DFT results

[r2SCAN meta-GGA] YRu2Zn2C (yttrium ruthenium zinc carbide) (P4/mmm, tetragonal): density of states within about 0.2 eV of the Fermi energy = 0.427 states/eV per atom, directionally averaged bare plasma frequency = 4.166 eV, basal-plane Drude plasma energy ħω_p = 4.362 eV, c-axis Drude plasma frequency = 3.744 eV, direction-averaged ρλ = 14.96 10⁻¹⁶ Ω m², basal-plane ρλ = 13.20 10⁻¹⁶ Ω m²